Within r2SCAN, an O atom (bonded to 3 Ga; 2.17 Å from the defect) at an O vacancy holding one H (charge -1; as H on metal; the missing O was bonded to 3 Ga; nearest metals Ga at 1.5 Å, Ga at 1.7 Å, Ga at 2.1 Å, Ga at 3.2 Å and Ga at 3.4 Å) in amorphous Ga-Zn oxide (Ga:Zn = 5:1) (remark: not checked against measurements; a learned potential made the glass; metals trap two of the electrons, and in HSE06 such forms are almost never as stable as charge +1; without the cell's charged background, about 0.2 eV higher per unit of positive charge; with the core hole its sign may differ) is found to have an initial-state O 1s core-level shift (CLS) from the mean O binding energy in the defect-free film of -0.43 eV and an O 1s binding energy shift without final-state effects, relative to the same atom in the absence of the defect of -0.47 eV.

Within HSE06, interstitial hydrogen next to a missing silicon atom in low quartz (SiO2) (charge +1, spin 1, about C1 symmetry, nucleus: Si with 4 O at 1.57 to 1.80 Å, part of the defect, 3.48 Å from the atom with the most spin) is found to have a net spin within the atom's Voronoi cell of 0.001 electrons.

Within HSE06-D3(BJ)//r2SCAN+rVV10, the reaction O-H* + AlMe2Cl → O-AlMeCl* + CH4 (first ligand exchange) on amorphous Ta2O5 with 4.7×10¹⁴ OH/cm² (1.27 nm² surface cell) (remark: r2SCAN+rVV10 missed its lab check on barriers; one patch of a glass that a learned potential made; other bonds change too) is found to have an E_a (relative to the adsorbed state) of 0.74 eV.

Within rev-vdW-DF2, P substituting for Al at the coincidence interface of Al3Sc(111) with two sheets of graphene (1 solute atom/0.87 nm², supercell matching 3:16 surface cells, rotation θ = 30°, ε(graphene) = 1.8%, 1.8%) (remark: the same calculation in r2SCAN missed its lab check; an idealized interface, with no sites tried inside the graphene) is found to have a Rice-Wang embrittlement energy per solute atom, signed negative for embrittlers and positive for cohesion enhancers, solute ending up on the Al3Sc fracture surface of 0.00 eV.

Within HSE06 on r2SCAN geometries, a Ga atom (with a share of the trapped electrons; neighbours O at 1.91, 1.94, 1.96 and 2.17 Å; nearest metal Ga at 2.96 Å; 1.65 Å from the defect) at an O vacancy (charge 0; the missing O was bonded to 3 Ga; nearest metals Ga at 1.5 Å, Ga at 1.7 Å, Ga at 2.3 Å, Ga at 3.1 Å and Zn at 3.1 Å) in amorphous indium gallium zinc oxide with an atomic ratio of In:Ga:Zn = 1:4:1 (remark: such values missed their lab check; a learned potential made the glass) is found to have a ⁷¹Ga quadrupolar coupling constant C_Q of -10.4 MHz and an EFG tensor asymmetry of 0.29.

ZnO (hexagonal, P63mc) with 6.25% Sb occupancy on the Zn site (2.6×10²¹ cm⁻³) (periodic array of neutral dopants, at the undoped r2SCAN lattice, site symmetry 1, no spin-orbit coupling) was studied in r2SCAN (remark: not checked against measurements; another form is close in energy, and other methods may prefer it), where its change in energy on doping of the lowest level arising from the conduction band edge splitting equals -1.668 eV, its fraction of conduction-band-edge spectral weight in the lowest of the split levels equals 16 %, its change in energy on doping of the second-lowest level arising from the conduction band edge splitting equals 0.685 eV and its fraction of conduction-band-edge spectral weight in the second lowest of the split levels equals 65 %.

Within rev-vdW-DF2//r2SCAN+rVV10, the reaction N-H* + TaCl5 → N-TaCl4* + HCl on NH2/NH-terminated amorphous Si3N4 (4.3 NH2/nm², 4.3 NH/nm²) (1.16 nm² supercell) (remark: r2SCAN+rVV10 missed its lab check on barriers; its edge-sharing tetrahedra may be unusually reactive; one patch of a glass that a learned potential made; the slab has a lower form) is found to have an energy of the transition state with respect to the separated reactants of -0.90 eV.

The reaction HfCp(NMe2)3 → C11H22HfN3* + H* (by C-H scission; HfCp(NMe2)3 = (cyclopentadienyl)tris(dimethylamido)hafnium) at a full inhibitor layer of octylphosphonic acid (bound by OctPO3H2 → PC8H18O3* + ½ H2; 5.4 per nm²) on bare W(110) (1.48 nm² cell, gas at 10 Pa) was studied in transition-state theory on rev-vdW-DF2//r2SCAN+rVV10 (remark: not checked against measurements; a surface atom is drawn up, over an unknown barrier; from a constrained structure, not a true saddle; with estimated vibrations), where its log10 k_fwd (k_fwd in s⁻¹, adsorbed reactant) at 250 °C equals -100.7.